Calculations on interstitial O near the interface of amorphous Al2O3 on amorphous InGa3Zn2O8 (2.9 Å into the amorphous Al2O3 from interface 2, bonded to 4 Al at charge +2, bonded to 3 Al at charge -2) with HSE06 (remark: one site in one model; a metastable level; the glass itself may hold the carrier; this method missed its lab check; includes rebonding) yield a Franck–Condon (vertical) transition level from charge -1 to 0, above E_v of a-InGa3Zn2O8 of 0.11 eV, a Franck-Condon shift in the final state of the -1 → 0 charge transition of 1.98 eV and a mass-weighted displacement ΔQ between charge states 0 and -1 of 13.1 amu^½ Å.
Calculations on the reaction O-H* + O-Hf(NEtMe)3* → (O)2Hf(NEtMe)2* + HNEtMe (later ligand exchange; following O-H* + Hf(NEtMe)4 → O-Hf(NEtMe)3* + HNEtMe; the grafted Hf is bonded to two O of the surface) on hydroxylated monoclinic HfO2(-111) surface with terminal and bridging OH densities of 2.3 and 2.3 nm⁻², respectively (1.31 nm² cell) with r²SCAN+rVV10 yield a ZPE correction to the barrier of -0.14 eV and a zero-point vibrational energy (ZPVE) correction to the reaction energy for forming the separated products of 0.00 eV.